1. gas-phase reaction BiH2(OH) → BiH2 + OH: ωB97M(2)//PBE0-D3(BJ) (remark: not checked against measurements) bond dissociation enthalpy at 298 K 283.6 kJ mol⁻¹
2. gas-phase reaction SeMe(NEt2) → SeMe + NEt2: PBE0-D3(BJ) (remark: not checked against measurements) bond dissociation enthalpy at 298 K 189.2 kJ mol⁻¹, reaction entropy ΔSr (298 K, 1 bar) 178 J/(mol K)